Simulation summary

HSE06+D3(BJ) predicts that Th3Te3H3IBr2 in Cm (in the unit cell of Th3Se3H3IBr2) has a calculated band gap of 2.35 eV.
DFT-r2SCAN predicts that ZrTiGe2O8 in Immm (remark: without LO-TO splitting) has a maximum zone-center phonon frequency (no LO-TO splitting) of 832 cm-1.
DFT-PBEsol predicts that PtNi2Si4 in R-3m has a DOS near E_F (about ±0.2 eV) of 0.272 states/eV per atom, a G_VRH of 68.98 GPa, a Hill-averaged Young's modulus of 183.7 GPa, a single-crystal elastic constant C11 of 256.4 GPa, a single-crystal elastic constant C12 of 178.1 GPa and a single-crystal elastic constant C13 of 93.64 GPa.
DFT-PBEsol predicts that Mg2SnPbS2Se2 in Cm has an incompressibility of 60 GPa.
DFT-PBEsol predicts that ordered YCo2Si0.5Ge0.5As in Amm2 has a formation energy per atom of -0.80 eV atom⁻¹.
DFT-HSE06 gives TiRu2 in Fd-3m a DOS near E_F (about ±0.2 eV) of 0.932 states/eV per atom, a G_VRH of 57.11 GPa, a Hill-averaged Young's modulus of 159.6 GPa, a single-crystal elastic constant C11 of 318.0 GPa, a single-crystal elastic constant C12 of 229.3 GPa and a single-crystal elastic constant C44 of 67.64 GPa.
DFT-PBEsol gives Cs5HBr4 in I4/m a formation energy per atom of -1.55 eV atom⁻¹.
DFT-PBEsol gives K2Li2SnTe4 in Fmm2 ((001) biaxial strain, ε = +2.4%) (remark: doubtful) a static k value of 11.4.
r2SCAN+D3(BJ) predicts that Sc6As2PSe3 in C2/m (uniaxially strained by -1.2% along [100]) has a cell volume per atom of 19.6 Å³/atom.
PET-MAD-S 1.6 (machine-learned potential) gives ZnAl2GeN4 in I-42m a formation energy per atom of -1.02 eV atom⁻¹.
DFT (LDA) gives SrAuZn2Sn in I4mm a DOS near E_F (about ±0.2 eV) of 0.373 states/eV per atom.
DFT-r2SCAN gives ordered In0.5Al0.25Ga0.25Se in P1 a calculated band gap of 0.89 eV.
PBEsol+DMFT predicts that Nb2MoZn in P4/mmm has a maximum long-time d-shell magnetic moment in the paramagnetic phase of 0.082 Bohr magnetons, a maximum equal-time d-shell moment of 1.758 Bohr magnetons and a ratio of the quasiparticle effective mass to the band mass of 1.096.
PBEsol+D3(BJ) gives ordered Rb3Au2Br0.5Cl0.5 in I4/mmm (remark: doubtful: it includes the strain energy of another functional's geometry) a formation energy per atom of -0.69 eV atom⁻¹.
DFT-r2SCAN predicts that SrCaSb in I4/mmm (under 6 GPa) has a unit-cell parameter a of 4.665 Å, a lattice parameter c of 16.71 Å, a ρ_calc of 4.557 g/cm³, a nearest-neighbor distance averaged over all atoms of 3.217 Å, a smallest first-neighbour distance of calcium of 3.207 Å and a longest center-to-vertex distance in the Ca coordination polyhedron of 3.736 Å.
DFT-r2SCAN gives ordered In0.75Ga0.25P0.75Sb0.25 in R3m (remark: without LO-TO splitting) a maximum zone-center phonon frequency (no LO-TO splitting) of 352 cm-1.
PBEsol+DMFT gives MnFe2Ni in I4/mmm (+2% biaxial strain in (001), no Poisson relaxation) a maximum long-time d-shell magnetic moment in the paramagnetic phase of 1.999 Bohr magnetons, a maximum equal-time d-shell moment of 2.761 Bohr magnetons and a ratio of the quasiparticle effective mass to the band mass of 3.535.
DFT-PBEsol predicts that LaScS2 in R3m (remark: doubtful) has a mean carrier speed at the Fermi energy of 3.711 10⁵ m/s.
r2SCAN+rVV10 gives MgIr2Sn2 in P-3m1 (remark: doubtful: it includes the strain energy of another functional's geometry) a formation energy per atom of -0.39 eV atom⁻¹.
SevenNet-0 (machine-learned potential) predicts that Ca2Mg3La in P4/mmm has a G_VRH of 10.34 GPa, a Hill-averaged Young's modulus of 27.45 GPa, a single-crystal elastic constant C11 of 33.54 GPa, a single-crystal elastic constant C12 of 23.16 GPa, a single-crystal elastic constant C13 of 22.49 GPa and a single-crystal elastic constant C33 of 34.80 GPa.
HSE06+D3(BJ) gives rhombohedral antimony telluride in R-3m a calculated E_g^dir of 0.181 eV.
OFR2 predicts that Hf3N in P6322 has a formation energy per atom of -1.09 eV atom⁻¹.
HISS gives InSeS in P21/c a calculated band gap of 2.52 eV.
AM05 predicts that Hf2Te in I4/mmm (in the unit cell of Ti2Te) has a calculated band gap of 0.00 eV.